Relaxed structures from a DFT study of interstitial H at the In core of the Lomer edge dislocation in InP (F-43m)

They can include metastable forms and reference structures, such as a clean host or a free molecule. Learned potentials proposed many of the starting structures, and made any amorphous part.

The defect in the dipole's cell (HIn280P280, charge +1), relaxed in r2SCAN:
561
Lattice="20.6708 -20.9767 -2.0937 20.6722 20.9767 2.0832 0 0 16.707" pbc="T T T"
In 20.685 -18.77 -0.005
P 22.846 -17.264 -0.005
P 18.72 -17.211 -0.004
In 21.256 -12.771 -0.002
In 25.391 -12.799 -0.002
In 17.205 -12.644 -0.003
In 13.133 -12.447 -0.003
P 27.558 -11.357 -0.008
P 23.344 -11.263 -0.005
P 19.28 -11.199 -0.003
P 11.025 -11.095 -0.002
P 15.231 -11.095 -0.003
In 8.953 -6.924 -0.001
In 13.096 -6.918 -0.003
In 17.191 -6.831 -0.004
In 21.207 -6.746 -0.005
In 25.363 -6.743 -0.007
In 29.584 -6.658 -0.007
In 33.8 -6.658 -0.007
P 11.021 -5.539 0
P 6.929 -5.444 0.002
P 15.112 -5.432 -0.004
P 19.133 -5.233 -0.004
P 23.245 -5.233 -0.005
P 27.42 -5.182 -0.007
P 35.964 -5.184 -0.008
P 31.692 -5.067 -0.007
In 9.651 -1.246 -0.02
In 12.399 -1.209 -0.018
In 5.604 -0.948 0.042
In 16.361 -0.865 0.003
In 1.512 -0.794 0.004
In 20.506 -0.779 -0.003
In 24.704 -0.744 -0.005
In 28.975 -0.652 -0.007
In 34.406 -0.654 -0.008
In 38.67 -0.749 -0.008
P 7.819 0.501 0.108
P 20.223 -20.216 2.084
In 23.117 -15.786 2.085
In 18.998 -15.744 2.084
P 21.107 -14.252 2.083
P 25.275 -14.314 2.082
P 17.117 -14.08 2.085
In 19.295 -9.753 2.085
In 23.364 -9.761 2.084
In 27.551 -9.803 2.082
In 11.026 -9.692 2.086
In 15.218 -9.692 2.086
P 8.926 -8.325 2.088
P 13.123 -8.32 2.086
P 17.272 -8.252 2.085
P 25.456 -8.264 2.082
P 21.316 -8.222 2.084
P 29.623 -8.213 2.081
In 11.024 -4.124 2.083
In 7.07 -4.03 2.089
In 14.979 -4.011 2.08
In 18.911 -3.774 2.086
In 23.028 -3.748 2.084
In 27.269 -3.669 2.082
In 36.112 -3.671 2.081
In 31.69 -3.516 2.081
P 9.069 -2.574 2.083
P 12.971 -2.566 2.073
P 5.221 -2.334 2.136
P 16.803 -2.29 2.092
P 20.895 -2.231 2.086
P 25.057 -2.214 2.084
P 38.325 -2.217 2.082
P 29.368 -2.121 2.082
P 34.015 -2.122 2.081
In 8.482 2.038 2.11
In 13.581 2.001 2.086
In 4.18 2.164 2.091
In 17.86 2.173 2.084
In 22.029 2.207 2.083
In 26.113 2.246 2.082
In 37.276 2.247 2.079
In 29.92 2.757 2.081
In 33.47 2.757 2.08
P 11.029 3.2 2.086
P 6.432 3.607 2.098
P 15.611 3.611 2.088
P 19.873 3.715 2.084
P 23.998 3.764 2.083
P 27.815 4.071 2.081
P 35.576 4.072 2.08
P 31.696 4.471 2.08
In 8.948 8.006 2.088
In 13.13 8.039 2.108
In 17.339 8.18 2.093
In 21.467 8.202 2.086
In 25.517 8.329 2.083
In 29.59 8.528 2.082
P 11.028 9.6 2.087
P 15.184 9.642 2.094
P 19.383 9.716 2.088
P 23.443 9.775 2.084
P 27.49 9.879 2.083
In 25.523 14.134 2.085
In 17.351 14.234 2.087
In 21.502 14.22 2.086
P 19.469 15.74 2.086
P 23.576 15.727 2.088
In 20.696 -18.769 4.171
P 22.855 -17.265 4.171
P 18.726 -17.213 4.171
In 21.259 -12.775 4.172
In 25.393 -12.804 4.17
In 17.206 -12.646 4.173
In 13.134 -12.449 4.173
P 27.555 -11.356 4.17
P 23.345 -11.266 4.17
P 19.282 -11.202 4.173
P 11.026 -11.096 4.174
P 15.232 -11.097 4.173
In 8.96 -6.92 4.176
In 13.094 -6.913 4.173
In 17.188 -6.829 4.171
In 21.206 -6.745 4.172
In 25.363 -6.743 4.17
In 29.584 -6.657 4.169
In 33.8 -6.656 4.169
P 11.025 -5.528 4.173
P 6.938 -5.441 4.178
P 15.111 -5.428 4.17
P 19.132 -5.233 4.174
P 23.245 -5.233 4.172
P 27.419 -5.182 4.17
P 35.966 -5.182 4.169
P 31.692 -5.066 4.169
In 9.662 -1.227 4.173
In 12.4 -1.228 4.172
In 5.72 -0.851 4.184
In 16.334 -0.852 4.174
In 1.555 -0.778 4.177
In 20.49 -0.775 4.172
In 24.696 -0.741 4.171
In 28.973 -0.651 4.17
In 34.414 -0.651 4.168
In 38.691 -0.742 4.167
P 7.939 0.612 4.176
P 14.118 0.611 4.176
P 3.746 0.725 4.181
P 18.303 0.73 4.174
P 22.495 0.762 4.172
P 26.707 0.824 4.171
P 36.683 0.825 4.167
P 30.579 1.374 4.169
P 32.812 1.375 4.169
In 11.026 4.804 4.183
In 6.648 5.11 4.186
In 15.403 5.104 4.176
In 19.603 5.189 4.173
In 23.722 5.23 4.171
In 27.702 5.505 4.17
In 35.691 5.506 4.168
In 31.697 5.825 4.168
P 8.921 6.436 4.174
P 13.131 6.439 4.172
P 17.445 6.662 4.173
P 21.613 6.724 4.172
P 25.604 6.894 4.17
P 29.593 7.135 4.169
P 33.801 7.136 4.168
In 11.023 11.166 4.176
In 15.174 11.185 4.182
In 19.355 11.213 4.177
In 23.423 11.217 4.173
In 27.503 11.28 4.172
P 17.268 12.719 4.177
P 21.403 12.749 4.176
P 25.447 12.717 4.173
P 13.093 12.764 4.176
In 19.68 17.225 4.174
In 23.781 17.174 4.185
P 21.814 18.738 4.179
P 20.223 -20.216 6.259
In 23.117 -15.786 6.257
In 18.998 -15.745 6.259
P 21.107 -14.252 6.259
P 25.275 -14.315 6.258
P 17.117 -14.08 6.261
In 19.293 -9.752 6.259
In 23.364 -9.762 6.257
In 27.551 -9.803 6.257
In 11.028 -9.693 6.262
In 15.218 -9.691 6.26
P 8.929 -8.326 6.262
P 13.123 -8.319 6.261
P 25.456 -8.264 6.259
P 17.27 -8.249 6.26
P 21.316 -8.224 6.259
P 29.623 -8.214 6.257
In 11.024 -4.124 6.263
In 7.07 -4.022 6.264
In 14.985 -4.018 6.263
In 18.906 -3.769 6.261
In 23.025 -3.746 6.259
In 27.268 -3.668 6.258
In 36.119 -3.668 6.256
In 31.692 -3.515 6.257
P 9.072 -2.572 6.263
P 12.977 -2.575 6.263
P 5.257 -2.289 6.264
P 16.796 -2.284 6.261
P 20.891 -2.228 6.26
P 25.054 -2.213 6.259
P 38.335 -2.214 6.255
P 29.368 -2.12 6.258
P 34.02 -2.121 6.256
In 8.51 2.008 6.264
In 13.555 2.006 6.262
In 4.205 2.179 6.265
In 17.846 2.177 6.26
In 22.023 2.208 6.26
In 26.11 2.247 6.259
In 37.28 2.248 6.255
In 29.921 2.757 6.257
In 33.471 2.757 6.257
P 11.028 3.202 6.263
P 6.458 3.603 6.263
P 15.596 3.609 6.261
P 19.865 3.714 6.26
P 23.994 3.763 6.259
P 27.814 4.07 6.258
P 35.578 4.071 6.256
P 31.696 4.471 6.257
In 8.945 8.009 6.263
In 13.105 8.005 6.262
In 17.325 8.17 6.261
In 21.46 8.198 6.26
In 25.514 8.327 6.259
In 29.59 8.527 6.258
P 11.025 9.599 6.262
P 15.164 9.623 6.261
P 19.372 9.707 6.26
P 23.438 9.77 6.259
P 27.489 9.875 6.259
In 25.532 14.138 6.26
In 17.356 14.24 6.262
In 21.507 14.223 6.265
P 19.475 15.744 6.263
P 23.582 15.727 6.273
In 20.685 -18.771 8.348
P 22.845 -17.263 8.346
P 18.72 -17.211 8.348
In 21.256 -12.771 8.345
In 25.391 -12.799 8.342
In 17.205 -12.644 8.348
In 13.134 -12.448 8.349
P 27.558 -11.357 8.347
P 23.344 -11.263 8.346
P 19.28 -11.199 8.347
P 15.232 -11.094 8.348
In 21.207 -6.746 8.347
In 25.363 -6.743 8.346
In 29.585 -6.658 8.345
In 33.801 -6.658 8.343
P 6.937 -5.442 8.348
P 19.132 -5.234 8.346
P 23.245 -5.234 8.347
P 27.42 -5.183 8.346
P 35.967 -5.183 8.343
P 31.693 -5.067 8.345
In 5.72 -0.851 8.345
In 16.335 -0.853 8.348
In 20.49 -0.774 8.348
In 24.696 -0.741 8.347
In 28.973 -0.651 8.346
In 34.414 -0.651 8.344
In 38.691 -0.743 8.343
P 14.12 0.612 8.348
P 3.746 0.725 8.349
P 18.304 0.731 8.347
P 22.496 0.762 8.347
P 26.707 0.824 8.347
P 36.683 0.825 8.343
P 30.58 1.374 8.345
P 32.812 1.375 8.345
In 11.026 4.803 8.344
In 6.649 5.109 8.341
In 15.402 5.103 8.346
In 19.603 5.189 8.348
In 23.722 5.229 8.348
In 27.703 5.505 8.346
In 35.691 5.506 8.344
In 31.698 5.824 8.345
P 17.444 6.662 8.348
P 21.613 6.723 8.348
P 25.604 6.894 8.346
P 29.593 7.134 8.346
P 33.801 7.136 8.345
In 11.023 11.166 8.349
In 15.174 11.185 8.341
In 19.353 11.21 8.345
In 23.426 11.217 8.346
In 27.506 11.28 8.345
P 17.268 12.718 8.346
P 21.401 12.743 8.346
P 25.45 12.717 8.346
P 13.093 12.764 8.349
In 19.693 17.23 8.349
In 23.814 17.205 8.348
P 21.83 18.747 8.348
P 11.026 -11.096 8.35
In 8.959 -6.922 8.35
In 13.096 -6.915 8.35
In 17.189 -6.83 8.351
P 11.024 -5.531 8.352
P 15.111 -5.429 8.354
In 9.662 -1.226 8.351
In 12.4 -1.226 8.353
In 1.555 -0.778 8.352
P 7.938 0.613 8.351
P 8.921 6.436 8.351
P 13.131 6.439 8.351
P 20.193 -20.22 10.431
In 23.109 -15.781 10.426
In 18.993 -15.743 10.435
P 25.273 -14.308 10.433
P 21.102 -14.245 10.433
P 17.114 -14.077 10.436
In 19.296 -9.754 10.437
In 23.365 -9.762 10.435
In 27.553 -9.803 10.434
In 11.027 -9.693 10.439
In 15.219 -9.692 10.438
P 8.926 -8.325 10.438
P 13.124 -8.321 10.438
P 17.273 -8.252 10.439
P 25.457 -8.264 10.435
P 21.317 -8.224 10.436
P 29.625 -8.214 10.434
In 11.024 -4.125 10.44
In 7.069 -4.03 10.437
In 14.979 -4.011 10.443
In 18.912 -3.775 10.434
In 23.029 -3.748 10.435
In 27.269 -3.67 10.434
In 36.112 -3.672 10.431
In 31.691 -3.516 10.433
P 9.069 -2.574 10.44
P 5.219 -2.334 10.393
P 16.804 -2.291 10.431
P 20.895 -2.231 10.433
P 25.057 -2.215 10.434
P 38.324 -2.218 10.429
P 29.369 -2.121 10.434
P 34.015 -2.122 10.431
In 8.481 2.037 10.418
In 13.581 2 10.438
In 4.179 2.165 10.438
In 17.861 2.173 10.437
In 22.029 2.207 10.436
In 26.113 2.246 10.435
In 37.276 2.247 10.432
In 29.92 2.757 10.433
In 33.471 2.757 10.434
P 11.029 3.198 10.441
P 6.431 3.607 10.43
P 15.611 3.61 10.435
P 19.874 3.715 10.436
P 23.998 3.764 10.436
P 27.815 4.071 10.434
P 35.576 4.072 10.433
P 31.696 4.471 10.434
In 8.948 8.006 10.438
In 13.131 8.04 10.415
In 17.338 8.178 10.429
In 21.467 8.201 10.434
In 25.518 8.328 10.434
In 29.591 8.527 10.434
P 11.028 9.6 10.437
P 15.185 9.642 10.428
P 19.383 9.714 10.434
P 23.443 9.773 10.434
P 27.492 9.878 10.434
In 25.531 14.136 10.433
In 17.354 14.234 10.435
In 21.505 14.22 10.431
P 19.473 15.741 10.433
P 23.581 15.726 10.422
P 12.97 -2.565 10.451
P 7.821 0.5 12.421
In 11.111 4.891 12.429
In 20.629 -18.779 12.525
P 18.687 -17.203 12.525
P 22.75 -17.233 12.524
In 21.259 -12.773 12.525
In 25.397 -12.8 12.524
In 17.206 -12.645 12.526
In 13.134 -12.448 12.527
P 27.561 -11.358 12.523
P 23.347 -11.266 12.524
P 19.282 -11.201 12.526
P 11.026 -11.095 12.528
P 15.233 -11.096 12.526
In 8.954 -6.923 12.527
In 13.095 -6.917 12.527
In 17.19 -6.831 12.526
In 21.207 -6.746 12.525
In 25.364 -6.743 12.523
In 29.585 -6.658 12.522
In 33.8 -6.658 12.521
P 11.021 -5.536 12.525
P 6.93 -5.444 12.524
P 15.112 -5.431 12.528
P 19.133 -5.234 12.525
P 23.245 -5.234 12.524
P 27.421 -5.183 12.523
P 35.965 -5.184 12.52
P 31.693 -5.067 12.522
In 9.652 -1.248 12.545
In 12.399 -1.211 12.543
In 5.603 -0.947 12.486
In 16.362 -0.864 12.519
In 1.511 -0.796 12.525
In 20.507 -0.78 12.523
In 24.705 -0.744 12.523
In 28.975 -0.653 12.522
In 34.406 -0.654 12.52
In 38.67 -0.749 12.518
P 14.158 0.595 12.517
P 3.693 0.706 12.517
P 18.328 0.724 12.521
P 22.509 0.759 12.522
P 26.714 0.823 12.523
P 36.669 0.824 12.518
P 30.578 1.374 12.522
P 32.809 1.375 12.522
In 6.642 5.113 12.49
In 15.449 5.117 12.51
In 19.624 5.191 12.523
In 23.732 5.23 12.524
In 27.707 5.506 12.522
In 35.69 5.507 12.521
In 31.698 5.826 12.522
P 8.933 6.425 12.533
P 13.193 6.491 12.504
P 17.475 6.68 12.519
P 21.628 6.73 12.523
P 25.61 6.897 12.523
P 29.596 7.137 12.522
P 33.801 7.138 12.521
In 11.026 11.167 12.524
In 15.175 11.183 12.523
In 19.356 11.211 12.523
In 23.424 11.216 12.522
In 27.504 11.279 12.522
P 17.269 12.717 12.524
P 21.403 12.748 12.521
P 25.448 12.717 12.521
P 13.096 12.764 12.526
In 19.679 17.222 12.522
In 23.78 17.173 12.51
P 21.813 18.736 12.516
P 20.193 -20.22 14.619
In 23.109 -15.781 14.623
In 18.993 -15.744 14.615
P 25.273 -14.308 14.615
P 21.102 -14.246 14.616
P 17.114 -14.078 14.616
In 19.296 -9.754 14.614
In 23.365 -9.762 14.613
In 27.553 -9.802 14.612
In 11.026 -9.693 14.616
In 15.219 -9.692 14.615
P 8.925 -8.325 14.616
P 13.123 -8.321 14.615
P 17.273 -8.252 14.614
P 25.457 -8.264 14.612
P 21.317 -8.223 14.613
P 29.625 -8.214 14.611
In 11.022 -4.139 14.617
In 7.047 -4.041 14.616
In 14.985 -4.015 14.615
In 18.912 -3.773 14.614
In 23.029 -3.748 14.613
In 27.27 -3.67 14.611
In 36.109 -3.673 14.61
In 31.69 -3.517 14.611
P 9.056 -2.598 14.617
P 12.967 -2.58 14.617
P 5.215 -2.325 14.617
P 16.804 -2.289 14.614
P 20.897 -2.231 14.614
P 25.059 -2.215 14.612
P 38.32 -2.218 14.609
P 29.369 -2.121 14.611
P 34.013 -2.123 14.61
In 7.637 1.639 14.618
In 13.84 2.014 14.615
In 4.013 2.152 14.618
In 17.948 2.172 14.614
In 22.063 2.204 14.613
In 26.125 2.244 14.612
In 37.255 2.245 14.609
H 10.567 2.497 14.604
In 29.921 2.756 14.611
In 33.464 2.757 14.611
P 11.588 3.49 14.614
P 6.227 3.682 14.617
P 15.767 3.662 14.615
P 19.932 3.728 14.614
P 24.02 3.768 14.613
P 27.82 4.073 14.611
P 35.565 4.075 14.61
P 31.693 4.473 14.611
In 8.955 8.009 14.616
In 13.124 8.033 14.615
In 17.339 8.176 14.614
In 21.468 8.201 14.613
In 25.517 8.328 14.612
In 29.591 8.528 14.611
P 11.03 9.602 14.616
P 15.182 9.636 14.615
P 19.383 9.714 14.614
P 23.443 9.774 14.612
P 27.491 9.878 14.612
In 25.524 14.134 14.609
In 17.352 14.233 14.614
In 21.502 14.219 14.612
P 19.469 15.74 14.612
P 23.576 15.727 14.608
P 14.158 0.597 16.714
P 3.695 0.706 16.719
P 18.327 0.724 16.707
P 22.509 0.759 16.704
P 26.713 0.823 16.702
P 36.669 0.824 16.699
P 30.577 1.374 16.7
P 32.809 1.375 16.699
In 6.642 5.112 16.745
In 15.448 5.116 16.72
In 19.623 5.192 16.705
In 23.731 5.23 16.702
In 27.706 5.506 16.7
In 35.689 5.507 16.699
In 31.698 5.826 16.7
P 8.933 6.424 16.7
P 13.191 6.489 16.725
P 17.475 6.68 16.71
P 21.627 6.73 16.704
P 25.61 6.897 16.701
P 29.595 7.137 16.7
P 33.801 7.138 16.699
In 11.026 11.167 16.707
In 15.174 11.183 16.706
In 19.355 11.211 16.704
In 23.424 11.218 16.701
In 27.502 11.28 16.7
P 17.268 12.717 16.704
P 21.402 12.749 16.702
P 25.447 12.719 16.7
P 13.095 12.764 16.704
In 19.674 17.22 16.702
In 23.778 17.176 16.702
P 21.806 18.735 16.702
In 11.109 4.889 16.801
